First-principles data

Q: What does DFT-r2SCAN give for AgPdSn2 in P4/mmm?
A: The ΔE<sub>f</sub> is -0.07 eV/atom.

Q: What does DFT-HSE06 give for Ta<sub>2</sub>RhAl<sub>3</sub> in P6<sub>3</sub>/mmc, No. 194?
A: The ΔE<sub>f</sub> is -0.68 eV/atom.

Task: estimate the DFT-r2SCAN result for Sr6AuN in C2/m, no. 12.
Answer: ΔE<sub>f</sub> -0.43 eV/atom

Task: estimate the DFT-PBEsol result for MgInF<sub>6</sub> in Fm-3m, No. 225.
Answer: ΔE<sub>f</sub> -2.44 eV/atom

Task: estimate the DFT-r2SCAN result for ZrPdIn in Cmcm, No. 63.
Answer: ΔE<sub>f</sub> -0.62 eV/atom

Task: estimate the AM05 result for BeZnCd4Te6 in Cm (remark: doubtful: it includes the strain energy of another functional's geometry).
Answer: ΔE<sub>f</sub> -0.37 eV/atom

Task: estimate the LAK result for ordered IrIn<sub>0.2</sub>Al<sub>0.8</sub> in P4/mmm, No. 123 (remark: doubtful: it includes the strain energy of another functional's geometry).
Answer: ΔE<sub>f</sub> -0.91 eV/atom

Task: estimate the PET-OMat-S (machine-learned potential) result for CsCd<sub>4</sub>P<sub>3</sub> in P4/mmm, No. 123.
Answer: ΔE<sub>f</sub> -0.20 eV/atom